1. AlCuPt (space group P3̄m1, no. 164), (112̄0) face, 8.5-Å-thick slab: r²SCAN+SOC (remark: doubtful: it includes the strain energy of another functional's geometry) surface energy per unit area 1.5 J/m2
2. Cu10Sn5Te14I (space group P1): DFT-LDA (remark: doubtful: the average over energy may be far from the value at the Fermi level itself, and can even change the other way) DOS within ~0.4 eV of E_F 0.290 states/eV per atom
3. WCaSrO₅ (space group P1, no. 1): MACE-MPA-0 (machine-learned potential) Voigt–Reuss–Hill shear modulus 20.89 GPa, Young's modulus (Voigt–Reuss–Hill average) 56.42 GPa, highest Γ-point phonon frequency of the simulation cell 763.3 cm^-1, energy of mixing ΔE_mix (reference states: Ca₂WO₅ and Sr₂WO₅, both in space group C2) 7.854 meV/atom, ν (Hill average) 0.350, polycrystalline longitudinal elastic wave velocity v_l 4.297 km s⁻¹
4. Hf₂ScCaN₄ (space group Imma, no. 74): PET-MAD-S 1.6 (machine-learned potential) ΔE_f -1.9 eV per atom
5. CrMoV₂ (space group P4/mmm, no. 123), neutral vacancy on the vanadium sublattice, 32-atom supercell: DFT (PBEsol) DOS within ~0.4 eV of E_F 0.931 states/eV per atom
6. ZrRuAl (space group P-62m), (10-10) surface, 14.7 Å film: r2SCAN meta-GGA surface energy per unit area 1.9 J/m2
7. Sn2Si5Ge7 (space group I-4m2), In substituting for Sn, 1 in 4: DFT-LDA calculated ε(lowest unoccupied) − ε(highest occupied) 0.000 eV
8. Al₂Ti₅C₃ MAX phase, Cr atom occupying an Al lattice site, sublattice concentration 1/8: r²SCAN+rVV10 substitution energy E_sub 1.9 eV
9. Pd₃S (space group Cmcm, no. 63), (100) face, 3.7-Å-thick slab: v2-sregTM work function 4.4 eV
10. Zr₂Ti₃C₂N₃ (space group C2/m, no. 12), (100) face, 9.0-Å-thick slab: r2SCAN meta-GGA surface energy per unit area 3.7 J/m2
11. ordered PbSn₂S₁.₅Se₁.₅ (space group P2/m, no. 10): r2SCAN meta-GGA closest atom–atom distance 2.918 Å
12. MgGa2SiAs4 (space group I-42m), (100) surface, 14.4 Å film: vdW-DF3-opt2 (remark: doubtful: it includes the strain energy of another functional's geometry) surface energy per unit area 1.2 J/m2
13. PdCoP (space group P4/nmm, no. 129): r²SCAN+rVV10 DOS within ~0.2 eV of E_F 0.248 states/eV per atom
14. Cr₂WTiN₂ (space group P4mm, no. 99), (110) face, 6.2-Å-thick slab: HSE12+SOC calculated bandgap 0.0 eV
15. ordered Cd₀.₅Zn₀.₅S₀.₆₂₅Te₀.₃₇₅ (space group P3m1, no. 156), neutral vacancy on the Zn sublattice (next to 4 Te), 48-atom supercell, referenced to the pure elements: r2SCAN meta-GGA E_f 1.9 eV
16. HfVBr6 (space group P-31m), Se substituting for Br, 1 in 18: r²SCAN+D3(BJ) net spin magnetic moment per cell 8 Bohr magnetons, maximum atom-resolved spin moment 2.550 Bohr magnetons
17. rock-salt ScSe (space group Fm-3m), (110) surface, 3.8 Å film: r²SCAN+D3(BJ) DOS within ~0.2 eV of E_F 0.947 states/eV per atom
18. Pt₂VS₄Te₂ (space group P1̄, no. 2), neutral vacancy on the Pt sublattice, 36-atom supercell: r2SCAN meta-GGA DOS within ~0.4 eV of E_F 0.353 states/eV per atom, DOS spin polarization near E_F 13.43 %, net spin magnetic moment per cell 3.97 Bohr magnetons, maximum atom-resolved spin moment 1.375 Bohr magnetons
19. Pt4GaSn (space group P4/mmm): r2SCAN meta-GGA volume per atom 18 Å3/atom
20. GdBiO3 (space group Cm): MS1 maximum atom-resolved spin moment 6.819 Bohr magnetons
21. Zr2SnSiTe2 (space group P-4m2), neutral Te vacancy, 24-atom cell, from the pure elements: PET-OMat-S (machine-learned potential) E_f 2.8 eV
22. Sr₄O₃F₂ (space group C2/m, no. 12), (110) face, 10.2-Å-thick slab: r2SCAN meta-GGA nearest-neighbor distance averaged over all atoms 2.346 Å, slab thickness between the outermost nuclei 9.725 Å, closest atom–atom distance 2.166 Å
23. Cr₅Mo₄ (space group I4/mmm, no. 139), (110) face, 6.3-Å-thick slab: DFT (PBEsol) work function 4.8 eV
24. ordered W₀.₅Mo₀.₅Ge₀.₅Si₁.₅ (space group P4/mmm, no. 123), neutral vacancy on the Si sublattice (next to 1 Mo, 5 Si and 4 W), 48-atom supercell: HSE06 hybrid DFT DOS within ~0.4 eV of E_F 0.209 states/eV per atom